## amorphous Si3N4 surface with 4.3 NH2 and 4.3 NH groups per nm², reacted hexafluorobutadiene (split into C4F5 (on N) and F (on Si)), coverage 0.86 × 10¹⁴ cm⁻²
r2SCAN on r2SCAN+rVV10 geometries results
remark: one small patch, and a learned potential made the glass; the surface is metastable, as it has a lower form; other products may be lower
shift of the vacuum level by the adsorbate (relative to the adsorbate-free surface): 1.12 eV

## bare alpha-Al2O3 (0001), intact adsorbed SiHCl3, coverage 0.73 × 10¹⁴ cm⁻²
r2SCAN on r2SCAN+rVV10 geometries results
remark: at best metastable, as a reacted form is lower; a bond of the surface opens
shift of the vacuum level by the adsorbate (relative to the adsorbate-free surface): 0.32 eV